Calculations on HCN adsorbed on the Si-terminated (112) surface of tetragonal MoSi2 with detailed balance with unit sticking on rev-vdW-DF2 (remark: this method missed its lab check on binding energies; the surface itself rearranges) yield a log10 of the thermal desorption rate constant k_des in s⁻¹ at 200 °C of 0.4, a log10 of the thermal desorption rate constant k_des in s⁻¹ at 300 °C of 3.4 and a log10 of the thermal desorption rate constant k_des in s⁻¹ at 400 °C of 5.4.
With detailed balance with unit sticking on RPBE//rev-vdW-DF2, we obtain for CO adsorbed on Si-terminated CoSi2(111) (remark: the same calculation in rev-vdW-DF2 missed its lab check on binding energies) a log10 of the thermal desorption rate constant k_des in s⁻¹ at 200 °C of 4.4, a log10 of the thermal desorption rate constant k_des in s⁻¹ at 300 °C of 6.4 and a log10 of the thermal desorption rate constant k_des in s⁻¹ at 400 °C of 7.7.
With detailed balance with unit sticking on optB88-vdW//rev-vdW-DF2, we obtain for (CH3)2NNH2 adsorbed on Ir(111) (remark: the same calculation in rev-vdW-DF2 missed its lab check on binding energies) a log10 of the thermal desorption rate constant k_des in s⁻¹ at 200 °C of -0.2, a log10 of the thermal desorption rate constant k_des in s⁻¹ at 300 °C of 3.0 and a log10 of the thermal desorption rate constant k_des in s⁻¹ at 400 °C of 5.2.
With detailed balance with unit sticking on RPBE//rev-vdW-DF2, we obtain for BH2F adsorbed on Mo(110) (remark: the same calculation in rev-vdW-DF2 missed its lab check on binding energies) a log10 of the thermal desorption rate constant k_des in s⁻¹ at 200 °C of 1.4, a log10 of the thermal desorption rate constant k_des in s⁻¹ at 300 °C of 4.1 and a log10 of the thermal desorption rate constant k_des in s⁻¹ at 400 °C of 6.0.
Calculations on Si(CH3)3(N(C(CH3)(NCH3))(CH3))* on Co(0001) with detailed balance with unit sticking on optB88-vdW//rev-vdW-DF2 (remark: the same calculation in rev-vdW-DF2 missed its lab check on binding energies) yield a log10 of the thermal desorption rate constant k_des in s⁻¹ at 200 °C of 6.2, a log10 of the thermal desorption rate constant k_des in s⁻¹ at 300 °C of 8.8 and a log10 of the thermal desorption rate constant k_des in s⁻¹ at 400 °C of 10.6.
Calculations on RuCp2 adsorbed on Ru(0001) with detailed balance with unit sticking on rev-vdW-DF2 (remark: this method missed its lab check on binding energies) yield a log10 of the thermal desorption rate constant k_des in s⁻¹ at 200 °C of 4.0, a log10 of the thermal desorption rate constant k_des in s⁻¹ at 300 °C of 6.1 and a log10 of the thermal desorption rate constant k_des in s⁻¹ at 400 °C of 7.4.
Calculations on Al(CH3CH(CH2)CH3)2F on Al-terminated Al3Ta(110) with detailed balance with unit sticking on optB88-vdW//rev-vdW-DF2 (remark: the same calculation in rev-vdW-DF2 missed its lab check on binding energies) yield a log10 of the thermal desorption rate constant k_des in s⁻¹ at 200 °C of -1.2, a log10 of the thermal desorption rate constant k_des in s⁻¹ at 300 °C of 2.4 and a log10 of the thermal desorption rate constant k_des in s⁻¹ at 400 °C of 4.8.
Calculations on ring fragment cyclo[CH(SiH3)CHCHCHCH] adsorbed on the Si-terminated NiSi2(111) facet with detailed balance with unit sticking on optB88-vdW//rev-vdW-DF2 (remark: the same calculation in rev-vdW-DF2 missed its lab check on binding energies) yield a log10 of the thermal desorption rate constant k_des in s⁻¹ at 200 °C of 4.4, a log10 of the thermal desorption rate constant k_des in s⁻¹ at 300 °C of 6.8 and a log10 of the thermal desorption rate constant k_des in s⁻¹ at 400 °C of 8.4.
With detailed balance with unit sticking on optB88-vdW//rev-vdW-DF2, we obtain for AlClF2 on Al/Rh-terminated RhAl(110) (remark: the same calculation in rev-vdW-DF2 missed its lab check on binding energies; some starts fell apart, so it may be short-lived) a log10 of the thermal desorption rate constant k_des in s⁻¹ at 200 °C of -4.0, a log10 of the thermal desorption rate constant k_des in s⁻¹ at 300 °C of -0.4 and a log10 of the thermal desorption rate constant k_des in s⁻¹ at 400 °C of 2.1.
Calculations on HCN on the Ni/Si-terminated NiSi(010) surface (b < a < c setting) with detailed balance with unit sticking on r2SCAN+rVV10//rev-vdW-DF2 (remark: the same calculation in rev-vdW-DF2 missed its lab check on binding energies) yield a log10 of the thermal desorption rate constant k_des in s⁻¹ at 200 °C of -4.5, a log10 of the thermal desorption rate constant k_des in s⁻¹ at 300 °C of -0.8 and a log10 of the thermal desorption rate constant k_des in s⁻¹ at 400 °C of 1.8.
With detailed balance with unit sticking on optB88-vdW//rev-vdW-DF2, we obtain for the CH3CH2NHCH3 adsorbate on Ni(111) (remark: the same calculation in rev-vdW-DF2 missed its lab check on binding energies) a log10 of the thermal desorption rate constant k_des in s⁻¹ at 200 °C of 4.5, a log10 of the thermal desorption rate constant k_des in s⁻¹ at 300 °C of 6.7 and a log10 of the thermal desorption rate constant k_des in s⁻¹ at 400 °C of 8.2.
Calculations on the Rh(CH2CHCH2)3 adsorbate on Rh(211) with detailed balance with unit sticking on r2SCAN+rVV10//rev-vdW-DF2 (remark: the same calculation in rev-vdW-DF2 missed its lab check on binding energies; some starts fell apart, so it may be short-lived; the slab's lower magnetic state isn't used) yield a log10 of the thermal desorption rate constant k_des in s⁻¹ at 200 °C of -35.8, a log10 of the thermal desorption rate constant k_des in s⁻¹ at 300 °C of -26.4 and a log10 of the thermal desorption rate constant k_des in s⁻¹ at 400 °C of -19.9.
Calculations on SiI3N(CH3)2(ads) on NbSi2(10-12) with Si termination with detailed balance with unit sticking on optB88-vdW//rev-vdW-DF2 (remark: the same calculation in rev-vdW-DF2 missed its lab check on binding energies) yield a log10 of the thermal desorption rate constant k_des in s⁻¹ at 200 °C of 8.0, a log10 of the thermal desorption rate constant k_des in s⁻¹ at 300 °C of 9.9 and a log10 of the thermal desorption rate constant k_des in s⁻¹ at 400 °C of 11.2.
With detailed balance with unit sticking on optB88-vdW//rev-vdW-DF2, we obtain for SiO(ads) on Al3Ti(110) with Al termination (remark: the same calculation in rev-vdW-DF2 missed its lab check on binding energies; some starts fell apart, so it may be short-lived) a log10 of the thermal desorption rate constant k_des in s⁻¹ at 200 °C of -10.0, a log10 of the thermal desorption rate constant k_des in s⁻¹ at 300 °C of -5.4 and a log10 of the thermal desorption rate constant k_des in s⁻¹ at 400 °C of -2.2.
With detailed balance with unit sticking on rev-vdW-DF2, we obtain for AlH2Cp adsorbed on Al/Ni-terminated NiAl(110) (remark: this method missed its lab check on binding energies; some starts fell apart, so it may be short-lived) a log10 of the thermal desorption rate constant k_des in s⁻¹ at 200 °C of -4.6, a log10 of the thermal desorption rate constant k_des in s⁻¹ at 300 °C of -0.9 and a log10 of the thermal desorption rate constant k_des in s⁻¹ at 400 °C of 1.7.
Calculations on Cu(P(CH3)3)(acac) adsorbed on Al-terminated θ-CuAl2(001) (acac: acetylacetonate) with detailed balance with unit sticking on optB88-vdW//rev-vdW-DF2 (remark: the same calculation in rev-vdW-DF2 missed its lab check on binding energies; a bond is so stretched that an adsorbate may be little more than its pieces) yield a log10 of the thermal desorption rate constant k_des in s⁻¹ at 200 °C of -21.6, a log10 of the thermal desorption rate constant k_des in s⁻¹ at 300 °C of -14.3 and a log10 of the thermal desorption rate constant k_des in s⁻¹ at 400 °C of -9.2.
Calculations on HCN on Co/Si-terminated CoSi(100) with detailed balance with unit sticking on optB88-vdW//rev-vdW-DF2 (remark: the same calculation in rev-vdW-DF2 missed its lab check on binding energies) yield a log10 of the thermal desorption rate constant k_des in s⁻¹ at 200 °C of 4.2, a log10 of the thermal desorption rate constant k_des in s⁻¹ at 300 °C of 6.4 and a log10 of the thermal desorption rate constant k_des in s⁻¹ at 400 °C of 7.8.
With detailed balance with unit sticking on r2SCAN+rVV10//rev-vdW-DF2, we obtain for NH3 adsorbed on Ru/Si-terminated CsCl-type RuSi(110) (remark: the same calculation in rev-vdW-DF2 missed its lab check on binding energies) a log10 of the thermal desorption rate constant k_des in s⁻¹ at 200 °C of 4.6, a log10 of the thermal desorption rate constant k_des in s⁻¹ at 300 °C of 6.4 and a log10 of the thermal desorption rate constant k_des in s⁻¹ at 400 °C of 7.7.
Calculations on HCN adsorbed on Si-terminated Mo3Si(110) with detailed balance with unit sticking on rev-vdW-DF2 (remark: this method missed its lab check on binding energies) yield a log10 of the thermal desorption rate constant k_des in s⁻¹ at 200 °C of 1.4, a log10 of the thermal desorption rate constant k_des in s⁻¹ at 300 °C of 4.2 and a log10 of the thermal desorption rate constant k_des in s⁻¹ at 400 °C of 6.1.
Calculations on the CH3CCH adsorbate on the mixed molybdenum/nitrogen termination of beta-Mo2N(001) with detailed balance with unit sticking on rev-vdW-DF2 (remark: this method missed its lab check on binding energies) yield a log10 of the thermal desorption rate constant k_des in s⁻¹ at 200 °C of -11.8, a log10 of the thermal desorption rate constant k_des in s⁻¹ at 300 °C of -6.6 and a log10 of the thermal desorption rate constant k_des in s⁻¹ at 400 °C of -3.0.
Calculations on CH4 adsorbed on Si-terminated TiSi2(111) (Strukturbericht C54) with detailed balance with unit sticking on optB88-vdW//rev-vdW-DF2 (remark: the same calculation in rev-vdW-DF2 missed its lab check on binding energies) yield a log10 of the thermal desorption rate constant k_des in s⁻¹ at 200 °C of 11.0, a log10 of the thermal desorption rate constant k_des in s⁻¹ at 300 °C of 11.1 and a log10 of the thermal desorption rate constant k_des in s⁻¹ at 400 °C of 11.1.
Calculations on Si-terminated TiSi(210) (lattice constants b < c < a) with adsorbed SiCl2I2 with detailed balance with unit sticking on RPBE//rev-vdW-DF2 (remark: the same calculation in rev-vdW-DF2 missed its lab check on binding energies; an adsorbate has partly split; some starts fell apart, so it may be short-lived) yield a log10 of the thermal desorption rate constant k_des in s⁻¹ at 200 °C of 12.3, a log10 of the thermal desorption rate constant k_des in s⁻¹ at 300 °C of 13.1 and a log10 of the thermal desorption rate constant k_des in s⁻¹ at 400 °C of 13.6.
With detailed balance with unit sticking on optB88-vdW//rev-vdW-DF2, we obtain for the W(C6H6)2 adsorbate on W(110) (remark: the same calculation in rev-vdW-DF2 missed its lab check on binding energies) a log10 of the thermal desorption rate constant k_des in s⁻¹ at 200 °C of -2.5, a log10 of the thermal desorption rate constant k_des in s⁻¹ at 300 °C of 0.7 and a log10 of the thermal desorption rate constant k_des in s⁻¹ at 400 °C of 2.9.
With detailed balance with unit sticking on optB88-vdW//rev-vdW-DF2, we obtain for surface-bound O2 on IrSi (011) in the b < a < c axis setting, Si-terminated (remark: the same calculation in rev-vdW-DF2 missed its lab check on binding energies; some starts fell apart, so it may be short-lived) a log10 of the thermal desorption rate constant k_des in s⁻¹ at 200 °C of -8.1, a log10 of the thermal desorption rate constant k_des in s⁻¹ at 300 °C of -3.9 and a log10 of the thermal desorption rate constant k_des in s⁻¹ at 400 °C of -0.9.
Calculations on AlClF2 on Al/Ir-terminated IrAl(110) with detailed balance with unit sticking on RPBE//rev-vdW-DF2 (remark: the same calculation in rev-vdW-DF2 missed its lab check on binding energies) yield a log10 of the thermal desorption rate constant k_des in s⁻¹ at 200 °C of 2.5, a log10 of the thermal desorption rate constant k_des in s⁻¹ at 300 °C of 5.1 and a log10 of the thermal desorption rate constant k_des in s⁻¹ at 400 °C of 6.8.
Calculations on CH3CCH on (010)-oriented ScSi with a mixed Sc/Si terminating layer (crystal axes chosen so that c < a < b) with detailed balance with unit sticking on rev-vdW-DF2 (remark: this method missed its lab check on binding energies) yield a log10 of the thermal desorption rate constant k_des in s⁻¹ at 200 °C of -1.5, a log10 of the thermal desorption rate constant k_des in s⁻¹ at 300 °C of 1.8 and a log10 of the thermal desorption rate constant k_des in s⁻¹ at 400 °C of 4.1.
With detailed balance with unit sticking on r2SCAN+rVV10//rev-vdW-DF2, we obtain for atomic I adsorbed on N-terminated ε-TaN(10-11) (remark: the same calculation in rev-vdW-DF2 missed its lab check on binding energies) a log10 of the thermal desorption rate constant k_des in s⁻¹ at 200 °C of -28.0, a log10 of the thermal desorption rate constant k_des in s⁻¹ at 300 °C of -20.7 and a log10 of the thermal desorption rate constant k_des in s⁻¹ at 400 °C of -15.6.
Calculations on ring fragment cyclo[CH2CH2CH2CH2CHCH] adsorbed on the Al-terminated RuAl(100) facet with detailed balance with unit sticking on r2SCAN+rVV10//rev-vdW-DF2 (remark: the same calculation in rev-vdW-DF2 missed its lab check on binding energies) yield a log10 of the thermal desorption rate constant k_des in s⁻¹ at 200 °C of 10.3, a log10 of the thermal desorption rate constant k_des in s⁻¹ at 300 °C of 11.6 and a log10 of the thermal desorption rate constant k_des in s⁻¹ at 400 °C of 12.4.
Calculations on SiH2I2 adsorbed on Si-terminated TaSi2(10-12) with detailed balance with unit sticking on rev-vdW-DF2 (remark: this method missed its lab check on binding energies; some starts fell apart, so it may be short-lived) yield a log10 of the thermal desorption rate constant k_des in s⁻¹ at 200 °C of 5.0, a log10 of the thermal desorption rate constant k_des in s⁻¹ at 300 °C of 7.0 and a log10 of the thermal desorption rate constant k_des in s⁻¹ at 400 °C of 8.4.